Calculated properties

Compound & Case & Theory & Remark & Result \\
\hline
α-cristobalite SiO2(101) with 2.4 OSi(CH3)3 nm⁻² and 2.4 OH nm⁻² & reaction O-H* + AlMe3 → O-AlMe2* + CH4 (first ligand exchange), 1.63 nm² cell & transition-state theory on HSE06-D3(BJ)//r2SCAN+rVV10 with a CCSD(T) cluster correction & r2SCAN+rVV10 missed its lab check on barriers & decadic logarithm of the rate of passage over the barrier (s⁻¹ per empty site) starting from gas at 1 Torr and 100 °C 2.9; decadic logarithm of the rate of passage over the barrier (s⁻¹ per empty site) starting from gas at 1 Torr and 200 °C 2.0; decadic logarithm of the rate of passage over the barrier (s⁻¹ per empty site) starting from gas at 1 Torr and 300 °C 1.4; decadic logarithm of the rate of passage over the barrier (s⁻¹ per empty site) starting from gas at 1 Torr and 400 °C 1.0; lg(k/s⁻¹) for passage over the barrier from the adsorbed state at 100 °C 3.7; lg(k/s⁻¹) for passage over the barrier from the adsorbed state at 200 °C 5.3 \\
bare Si(111), with adatoms and rest atoms (2×2) & etch step CH3Cl(g) → CH3 (on 1 Si) + Cl (on 1 Si) (CH3Cl breaking its C-Cl bond), 1.54 nm² cell & transition-state theory on r2SCAN+rVV10 & not checked against measurements & log10 of the rate in s⁻¹ at which a free site reacts over the barrier with the gas at 1 Torr, 25 °C 0.8; log10 of the rate in s⁻¹ at which a free site reacts over the barrier with the gas at 1 Torr, 250 °C 1.2; log10 of the rate in s⁻¹ at which a free site reacts over the barrier with the gas at 1 Torr, 600 °C 1.7; lg(k/s⁻¹) at 25 °C, reactant already adsorbed 5.1; lg(k/s⁻¹) at 250 °C, reactant already adsorbed 7.8; lg(k/s⁻¹) at 600 °C, reactant already adsorbed 9.2 \\